Calculated properties

a-Si3N4 with 4.3 NH2/nm² and 4.3 NH/nm², tetrakis(tert-butoxo)hafnium adsorbed, 2.33 nm² cell; r²SCAN+rVV10 (remark: one patch of a glass that a learned potential made; the slab has a lower form); minimum Hf(molecule)–N(surface) distance: 2.39 Å; minimum O(molecule)–H(surface) distance: 1.94 Å; maximum Hf-O bond elongation upon adsorption: 8 %; net Bader charge on the adsorbed molecule: -0.11 e
amorphous SiO2 with 4.1 OH/nm², reaction [C2H2N3]* + HfCl4 → Cl* + [C2H2N3]HfCl3 at a full inhibitor layer of 1,2,4-triazole (bound by triazole + OH* → C2H2N3* + H2O; 3.4 per nm²), less one molecule per cell,, 1.45 nm² cell, gas at 10 Pa; transition-state theory on optB88-vdW//r²SCAN+rVV10 (remark: not checked against measurements; one patch of a glass that a learned potential made; the slab has a lower form; with estimated vibrations); log10(net TOF / s⁻¹) at 150 °C, without competing reactions: -4.6; log10(net TOF / s⁻¹) at 250 °C, without competing reactions: -1.2; log10(net TOF / s⁻¹) at 350 °C, without competing reactions: -0.2
gaseous WSCl, name: chlorosulfidotungsten; binary-encounter-Bethe (BEB) theory on Hartree-Fock orbitals with an ωB97M-V threshold (remark: not checked against measurements; Hartree-Fock's electronic state may differ from DFT's); total electron impact ionisation cross-section at 70 eV: 11.4 Å²; total electron impact ionisation cross-section at 100 eV: 10.9 Å²; total electron impact ionisation cross-section at 200 eV: 8.35 Å²; total electron impact ionisation cross-section at 500 eV: 4.79 Å²; total electron impact ionisation cross-section at 1000 eV: 2.88 Å²
monoclinic Ga2O3, point defect Be_Ga, in its lowest form at each charge; DD-r²SCAN (remark: not checked against measurements); relaxation volume ΔV_rel of the -1 charge state, Fermi energy at the valence band edge: -6.8 Å^3; relaxation volume for q = -1, EF at the CBM: -14.0 Å^3; dΔE_f/dε for (001) in-plane biaxial strain (positive in tension), q = -1, εF = 0 at the VBM: 100 meV/%; strain derivative of the defect formation energy under uniaxial tension along [100], charge state -1, Fermi level at the VBM: 11 meV/%
clean TiN(100) versus amorphous SiO2 with a surface OH density of 4.1 per nm², initial uptake of MoOCl4 after the inhibitor bis(dimethylamino)dimethylsilane (100 Pa; a layer with a one-molecule gap in each cell wherever it stays), precursor at 10 Pa; transition-state theory on rev-vdW-DF2//r²SCAN+rVV10 (no better than guessing on published processes) (remark: this method missed its lab check on sticking probabilities; first steps on ideal surfaces, not a film's selectivity; one patch of a glass that a learned potential made; the slab has a lower form; this approach missed its lab check on selectivity); decimal log of the ratio of uptake rates on TiN(100) and on SiO2 at 250 °C: 7.3
Pca2_1 HfO2 (011) slab in vacuum (8 cation layers), polar axis c, with 1 HCl taken up on each face per 37 Å² cell; LDA on r²SCAN+rVV10 geometries (remark: not checked against measurements; it may have no barrier to the lower form; sensitive to the arrangement of H; only metastable); vacuum level on the side the polarization points toward minus that on the opposite side: -2.10 eV
reaction Ru(EtCp)(dmpd)* → Ru(cyclo[C(CHCH3)CHCHCHCH])(dmpd)* + H* on Ru(0001) precovered with 3.8 NH per nm², 1.59 nm² cell, dmpd: 2,4-dimethylpentadienyl; harmonic transition-state theory on optB88-vdW//rev-vdW-DF2 (remark: the same calculation in rev-vdW-DF2 missed its lab check on clean surfaces' barriers; may be too fast, as any rise to the separated fragments isn't counted); base-10 logarithm of the forward reaction rate constant in s⁻¹ at 200 °C: 6.7; base-10 logarithm of the forward reaction rate constant in s⁻¹ at 300 °C: 7.9; base-10 logarithm of the forward reaction rate constant in s⁻¹ at 400 °C: 8.7
Si-terminated fluorite-type NiSi2(111) with one Ni adatom per surface cell, cut with its top layer 0.78 Å above the next (Ni) layer, 151 Å² surface cell; PBEsol + Boltzmann transport (remark: the same calculation in r2SCAN missed its lab check on pure metals); diffuse scattering fraction 1 - p (0 for specular scattering): 0.539; resistivity increase due to surface scattering times film thickness, per surface, for thick films: 15.27 μΩ cm nm; diffuse scattering cross-section per defect, σ_diff: 6.3 Å²; increase in ρt over the clean surface, normalized to 1 defect per nm²: 1.77 μΩ cm nm
gaseous TaS, name: tantalum monosulfide; r²SCAN-D4//ωB97X-D3(BJ) (remark: not checked against measurements; includes a large, rough spin-orbit shift); anion VDE: 1.24 eV
a-InGaZnO4 (cooling rate 3 K/ps), Zn atom (with a share of the trapped electrons; neighbours O at 1.95, 1.99 and 2.04 Å; nearest metal Zn at 2.47 Å; 1.82 Å from the defect) at an O vacancy (charge 0; the missing O was bonded to 1 Ga and 3 Zn; nearest metals Ga at 1.6 Å, Zn at 1.8 Å, Zn at 1.8 Å, Zn at 3.1 Å and Ga at 3.4 Å); DFT (r2SCAN) (remark: such values missed their lab check; a learned potential made the glass); C_Q(⁶⁷Zn): -16.0 MHz; η (EFG): 0.30
wurtzite AlN alloyed with Ca and Ti at 16.7% and 16.7% of the cation sites, respectively, stress-free, one quasi-random Al32Ca8Ti8N48 cell, uniform polarization reversal through the layered hexagonal structure; r²SCAN+rVV10; average anion displacement relative to the cations: 1.139 Å; effective charge per anion over the polarization reversal path: -3.04 e
gaseous SeCl3, name: selenium trichloride; ωB97M-V//ωB97X-D3(BJ); Cl 3p contribution to the orbital from which the electron is removed in vertical ionisation: 52 %; Se 4p contribution to the orbital from which the electron is removed in vertical ionisation: 43 %; r_rms of the orbital vacated on vertical ionisation: 2.0 Å
interstitial H in amorphous In-Ga-Zn oxide (In:Ga:Zn = 3:1:2), 168-atom sample no. 2; HISS (remark: a learned potential made the glass; not checked against measurements); level depth EC − ε(+1/-1) with each charge at its own most stable site (charge -1 limited to the hydride form): -0.55 eV; energy of the conduction band minimum relative to the (+1/-1) transition level, between each charge state's most favourable site: -0.53 eV
Nb4N3 [I4/mmm], Cu dissolved, rich limits set by the pure elements or spontaneous vacancies, ignoring other compounds; DFT (r2SCAN) (remark: this method missed its lab check); activation energy for Nb-vacancy-mediated diffusion at equilibrium under Nb-rich conditions, referenced to the most stable site: 4.99 eV; equilibrium activation energy Q for diffusion via Nb vacancies in the N-rich limit, measured from its lowest-energy site: 3.36 eV
Heusler Pd2HfAl [Fm-3m]; LAK (remark: not checked against measurements; the lattice has imaginary phonons at 295 K in one or more functionals); total Fermi surface area, summed over both spins: 25.8 Å⁻²; Fermi velocity averaged over the Fermi surface: 5.21 ×10⁵ m/s; DOS at EF: 0.533 states/(eV atom)
gas-phase ion-pair formation e⁻ + GaCl2(NHtBu) → GaCl2⁻ + NHtBu⁺ (rearranged) + e⁻; PBE0-D3(BJ)//ωB97X-D3(BJ) (remark: not checked against measurements); thermodynamic energy threshold E_thr at 0 K: 5.28 eV
baddeleyite (ZrO2), point defect O_i, in its lowest form at each charge; hybrid DFT (HSE06) (remark: not checked against measurements); ΔEf (q = +2, EF = E_VBM) at a hydrostatic volume change ΔV/V0 = -1.5%: 78 meV; ΔEf (q = +2, EF = E_VBM) at a hydrostatic volume change ΔV/V0 = +1.5%: -108 meV; strain-induced shift in formation energy under -2% in-plane biaxial strain on (001), q = +2, EF = E_VBM: 102 meV; strain-induced shift in formation energy under +2% in-plane biaxial strain on (001), q = +2, EF = E_VBM: -157 meV; change in defect formation energy at -1% strain under uniaxial stress along [100], charge state +2, Fermi level at the VBM: -13 meV; change in defect formation energy at +1% strain under uniaxial stress along [100], charge state +2, Fermi level at the VBM: 6 meV
amorphous oxide with a metal composition of In:Ga:Zn = 5:1:6, O atom (neighbours Zn at 1.92 Å (which has 4 O), Zn at 2.08 Å (5 O), Zn at 2.14 Å (5 O), In at 2.19 Å (6 O); 2.4 Å from the defect) at interstitial H (charge 0; as H on metal; nearest metals Zn at 1.8 Å, Zn at 1.8 Å, Zn at 1.8 Å, In at 2.9 Å and Zn at 3.3 Å); HSE06 on r²SCAN geometries (remark: a learned potential made the glass; the structure isn't a minimum in HSE06; this form is never the stable one in HSE06); integrated s spin density within the atom's PAW sphere: 0.004 electrons; p contribution to the atom's net spin in its projector augmented-wave (PAW) sphere: 0.130 electrons
B4 ZnO, point defect Sc_Zn, charge +1, no free-carrier scattering, 1e20 defects/cm³; r²SCAN + T-matrix and Boltzmann transport (remark: this method missed its lab check on dopants that give free carriers; the defect's scattering is probably a little low); average defect scattering rate of 1.5 THz phonons from the force-constant difference alone: 2.3 ns⁻¹; average defect scattering rate of 2 THz phonons from the force-constant difference alone: 8.3 ns⁻¹; average defect scattering rate of 3 THz phonons from the force-constant difference alone: 17 ns⁻¹; average defect scattering rate of 4 THz phonons from the force-constant difference alone: 10 ns⁻¹
NbRh [P2/m], r2SCAN structure, axes b < a < c; LAK (remark: the lattice has imaginary phonons at 295 K in one or more functionals); ρ·λ (constant-MFP model, with ρ taken as 3/Tr σ): 7.85 ×10⁻¹⁶ Ω m²
the aqueous oxidation of the Si-Ge bond of SiH3-GeH3 (a cluster model of SiGe) by HO2⁻, 3 further explicit waters, etchant at 1 mol/L, multistep oxidation; DLPNO-CCSD(T)/CBS//B3LYP-D4 plus ωB97M-V/SMD solvation (remark: this method missed its lab check); ΔG(separated reactants → reactant complex) at 25 °C: 18.2 kJ/mol; first transition-state free energy referenced to the reactants at infinite separation (silicon–oxygen bond formation, 25 °C): 38.3 kJ/mol; Gibbs energy of the addition intermediate at 25 °C measured from the isolated reactants: 15.5 kJ/mol; G_rel of TS2 (Ge–O formation, Si–Ge and O–O scission, 25 °C, zero at isolated reactants): 38.1 kJ/mol; Gibbs free energy of the product complex relative to the separated reactants at 25 °C: -429.8 kJ/mol
3R-MoS2 [R3m], Si on Mo's site; hybrid DFT (HSE06); dNN(Si–S) at q = 0: 2.20 Å; displacement of Si from the lattice site in charge state 0: 0.47 Å; dNN(Si–S) at q = -1: 2.28 Å; displacement of Si from the lattice site in charge state -1: 0.02 Å; dNN(Si–S) at q = -2: 2.31 Å; displacement of Si from the lattice site in charge state -2: 0.00 Å
PtSi [Pnma], substrate-free layer, 0.84 nm thick, parallel to the (100) plane, 12 atomic layers, both faces Si-terminated and cut 0.96 Å above the next Pt layer; RPBE on rescaled r²SCAN geometries (remark: this method missed its lab check on elements' work functions); WF: 4.80 eV
gaseous Si(nPr), name: propylsilicon; ωB97X-D3(BJ); Hirshfeld atomic charge of Si: 0.11 e; Hirshfeld charge on the propyl ligand: -0.11 e; net Hirshfeld spin population at the Si site: 0.87; Hirshfeld spin population on the propyl ligand: 0.13
graphite (0001), one impact of a neutral 14 eV Ar atom, incident at 60° from the normal, on a line that passes 1.80 Å from C at the top and 0.95 Å from C at the top, slab at 0 K, depths below the host's highest atom, negative above it; r²SCAN molecular dynamics (remark: one trajectory, not a mean); increase in potential energy at t = 1.3 fs: -0.03 eV; increase in potential energy at t = 9.2 fs: 0.00 eV; increase in potential energy at t = 17.1 fs: 0.17 eV; increase in potential energy at t = 25.1 fs: 0.68 eV; increase in potential energy at t = 33.4 fs: 1.51 eV; increase in potential energy at t = 42 fs: 2.35 eV
reaction ScCp3* → Sc(cyclo[CCHCHCHCH])Cp2* + H* on Al/Sc-terminated Al3Sc(111); rev-vdW-DF2 (remark: a lower path, on which other bonds change too, may exist); breaking C-H bond distance at the TS: 1.72 Å; magnitude of the TS imaginary frequency with the slab atoms held fixed: 650 cm⁻¹; q_ads(TS), net Bader charge: -1.09 e; ΔZPE‡ (forward): -0.20 eV
amorphous silicon nitride with excess silicon and 13 at.% incorporated H (SiN:H, simulated as Si52N56H16), reaction Si-Si + H2O → Si-OH + H-Si of one molecule with one Si-Si bond, at one 2.37 Å bond picked for a low product, with the attacked Si bonded to 3 N and 1 Si, and the leaving Si to 3 N and 1 Si at angles of 98°, 98° and 117° to the bond; r²SCAN+rVV10 (remark: this method missed its lab check on reaction energies; the glass is a bond-switching model); ΔG of reaction at 25 °C, 1 bar per gas: -2.53 eV; ΔG of reaction at 400 °C, 1 bar per gas: -1.89 eV; ΔG of reaction at 900 °C, 1 bar per gas: -1.08 eV
gaseous Mo(CO)5(PMe3); PBE0-D3(BJ); dipole moment μ: 5.63 D; HOMO energy, E_HOMO: -6.41 eV; calculated ΔE_HOMO-LUMO: 5.07 eV; ZPE: 410.7 kJ/mol; S°_298: 604 J/(mol K); harmonic wavenumber of the strongest infrared band: 2051 cm⁻¹
GaP [P6_3mc], (11-20) IDB*; PBEsol on r²SCAN geometries (remark: not checked against measurements); planar fault energy: 283 mJ/m²
macedonite (PbTiO3), point defect Si_Ti; DFT (r2SCAN); dNN(Si–O) at q = 0: 1.65 Å; displacement of Si from the lattice site in charge state 0: 0.04 Å
YPdTl [P-62m], r2SCAN structure; DFT (r2SCAN); ρλ along the a axis at constant λ: 31.9 ×10⁻¹⁶ Ω m²; resistivity–mean free path product for transport along c, constant-λ approximation: 9.89 ×10⁻¹⁶ Ω m²; ρ·λ (constant-MFP model, with ρ taken as 3/Tr σ): 18.3 ×10⁻¹⁶ Ω m²
Ir5Sn7 [I4mm], r2SCAN structure; DFT (r2SCAN); ρλ along the a axis at constant λ: 25.4 ×10⁻¹⁶ Ω m²; resistivity–mean free path product for transport along c, constant-λ approximation: 39.4 ×10⁻¹⁶ Ω m²; ρ·λ (constant-MFP model, with ρ taken as 3/Tr σ): 28.8 ×10⁻¹⁶ Ω m²